* Cs2LiYI6 (Fm-3m, no. 225), under uniaxial strain of +2% in the [110] direction: DFT-PBEsol E(ε) − E(0) 1.015 meV atom⁻¹, uniaxial tensile stress (negative in compression) 0.398 GPa
* Mn3MoO6 (R-3, no. 148): MACE-MPA-0 (machine-learned potential) softest optical mode frequency at q = 0 (negative if unstable) 65.95 cm^-1
* Cs2VI5Br (I4mm, no. 107): MGGAC magnetic moment per atom 0.11 Bohr magnetons per atom
* Ni9ZnSb2 (I4/mmm), I4/mmm order with 56% unlike pairs: DFT-r2SCAN mean atomic volume 12.0 A^3/atom
* Ca2Ag8BiSb (P-4m2, no. 115), [100]–[001] shear strain: +4.5%: MACE-MPA-0 (machine-learned potential) E(ε) − E(0) 3.057 meV atom⁻¹, τ 0.989 GPa
* MgV2O4 (I4_1/amd, no. 141), at 10 GPa: SCAN magnetic moment per atom 0.00 Bohr magnetons per atom
* sodium bismuth titanate (NaBiTi2O6) (P4mm, no. 99): MACE-MPA-0 (machine-learned potential) (remark: doubtful: it relaxed to a cell whose proportions differ from the given one's by over 8%) softest optical mode frequency at q = 0 (negative if unstable) 88.05 cm^-1
* ordered MgSn0.5Si0.5N2 (I-4, no. 82), (001) in-plane biaxial strain of -1.5%: DFT-HSE06 theoretical smallest direct gap 3.776 eV
* W2CoAl3 (R-3m, no. 166), (0001) in-plane biaxial strain of +1.5%: DFT-r2SCAN mean atomic volume 13.8 A^3/atom
* zinc metastannate (ZnSnO3) (Amm2, no. 38): DFT-PBEsol softest optical mode frequency at q = 0 (negative if unstable) -28.43 cm^-1
* TeSeO4 (P-1): TM (remark: doubtful: it includes the strain energy of another functional's geometry) E − E(Pmmn ordering) -33.01 meV atom⁻¹
* La2Nb2SiO9 (C2/m, no. 12): DFT-r2SCAN mean atomic volume 13.0 A^3/atom
* WFe3Ni4 (I4/mmm, no. 139), at 8 GPa: DFT-r2SCAN magnetic moment per atom 1.07 Bohr magnetons per atom
* RbMoTeO6 (P-31c, no. 163): SevenNet-0 (machine-learned potential) highest Γ-point phonon frequency of the simulation cell 687.0 cm^-1, E − E(P312 ordering) 0.102 meV atom⁻¹
* tantalum diarsenide (TaAs2) (C2/m, no. 12), (001) in-plane biaxial strain of -1%: DFT-r2SCAN longest Ta–X distance (X = first-shell neighbor) 3.388 Å, out-of-plane strain ε_⊥ for the (001) orientation 0.547 %
* ordered Mg0.2Zn0.8S0.2Se0.8 (R3m, no. 160), (10-10) in-plane biaxial strain of +1.5%: DFT-HSE06 theoretical electronic band gap 2.43 eV